Compound & Symmetry & System & Theory & Remark & Result \\
\hline
reaction MoCp(CO)2(NO)* → MoCp(CO)2* + NO* on Mo(110) precovered with 4.6 NH per nm² & - & 1.75 nm² cell & rev-vdW-DF2 & this method missed its lab check on clean surfaces' barriers; the saddle has no imaginary mode on a rigid slab; a lower path, on which other bonds change too, may exist & E_a,app (from the gas-phase reactant) -4.61 eV; ΔE_a,app (covered − clean), with gas-phase reference states 1.01 eV \\
reaction Al(CH3O)I* → Al(CH3O)* + I* on Al-terminated D023-ZrAl3(110) & - & - & optB88-vdW//rev-vdW-DF2 & the same calculation in rev-vdW-DF2 missed its lab check & forward barrier E_a,fwd, referenced to the adsorbed reactant 0.46 eV \\
elementary step Al(CH3)3Cl* + * → Al(CH3)2Cl* + CH3* on Ni(111) & - & - & harmonic transition-state theory on RPBE//rev-vdW-DF2 & a bond is so stretched that an adsorbate may be little more than its pieces; a pose with a barely broken bond is lower; only an estimate, as no saddle converged & log10 of the reverse rate constant in s⁻¹ at 300 °C, per site at unit coverages 7.7 \\
4H-silicon carbide & P63mc & defect pair of a silicon antisite on the carbon site and a chlorine substitutional on carbon, 4H polytype, charge +2, Cs symmetry, atom: the defect's Si, with 4 Si as neighbours & r²SCAN & - & largest principal self-force constant with all other atoms frozen 32.0 eV/Å²; on-site force constant along the intermediate principal axis (all other atoms fixed) 29.3 eV/Å²; on-site force constant along the softest direction (all other atoms fixed) 23.2 eV/Å² \\
(0001) face of wurtzite-structure ZnO after hydroxylation, carrying 5.6 OH bridges per nm² & - & C atom (bonded to O and 2 C) of intact adsorbed acetylacetone (enol), coverage 0.92 per nm² & PBEsol ΔSCF on r2SCAN+rVV10 geometries & the slab has an unscreened polarization field; the slab's own field lowers the top's lines by roughly 0.2 eV against the substrate's; at best metastable, as a reacted form is lower; a bond of the surface opens; less sure, as electrons probably drifted into a level that the hole pulls down & E_B(C 1s) (adsorbate-free surface E_vac = 0, calibrated to one experimental line) 289.85 eV \\
Si(100)-2×1 with the dangling bond of every dimer atom saturated by one H & - & etch step (*Si)2(*SiH)Si• + CH2F2(g) → (*Si)2(*SiH)SiF + CH2F(g) (the dangling bond taking F from CH2F2), 1.18 nm² cell & rev-vdW-DF2//r2SCAN+rVV10 & not checked against measurements & reactant adsorption energy (negative if bound) -0.18 eV; reaction energy ΔE_r (free reactants → free products) -0.49 eV; reaction energy ΔE_r (free reactants to adsorbed products, desorption excluded) -0.69 eV; desorption energy E_des of the volatile product 0.20 eV \\
reaction H2* → 2 H* on Si-terminated C54-TiSi2(111) precovered with 10.3 Cl per nm² & - & 1.36 nm² cell & harmonic transition-state theory on rev-vdW-DF2 & this method missed its lab check on clean surfaces' barriers; the layer has a lower arrangement that the search missed; the barrier may be far too high, as the path may not begin at the reactant's lowest pose; the surface itself rearranges; counts from the reactant's rearranged layer; the top may be too high, as its layer is in a higher form than the reactant's; may include a further rebuilding of the surface & log10(s_r) at 300 °C, with s_r the reactive sticking coefficient without blocking by the layer -5.2 \\
interstitial O near the interface of HfO2/SiO2 on Si(110) & - & 1.1 Å into the amorphous SiO2 from interface 1, the upper (110) face of Si against SiO2, bonded to 2 Si at charge 0, bonded to 2 Si at charge -2 & r²SCAN & one site in one model; shallow levels aren't counted; the defect moves or rebonds away from this site & q for all E_F within the Si band gap 0.00 e \\